Computed values

According to LAK on r2SCAN geometries, a Ga atom (neighbours O at 1.89, 1.93, 1.94 and 1.99 Å; H at 1.62 Å; nearest metal Ga at 2.78 Å; 1.62 Å from the defect) at an O vacancy holding one H (charge 0; as H on metal; the missing O was bonded to 3 Ga; nearest metals Ga at 1.8 Å, Ga at 2.0 Å, Ga at 2.2 Å, Ga at 3.2 Å and Ga at 3.3 Å) in non-crystalline Ga<sub>2</sub>O<sub>3</sub> (remark: not checked against measurements; a learned potential made the glass; the isotropic part lacks core polarization; this form is never the stable one in HSE06) has an A<sub>iso</sub>(⁶⁹Ga) of 439 MHz, a ⁶⁹Ga hyperfine tensor eigenvalue closest to zero of 423 MHz, a gallium-69 principal hyperfine parameter A of intermediate magnitude of 423 MHz and a largest-magnitude ⁶⁹Ga A-tensor principal component of 472 MHz.